First-principles data

r2SCAN run on Pd7Au3Zn2 (Fmmm) finished: calculated band-gap energy (incl. SOC) = 0.00 eV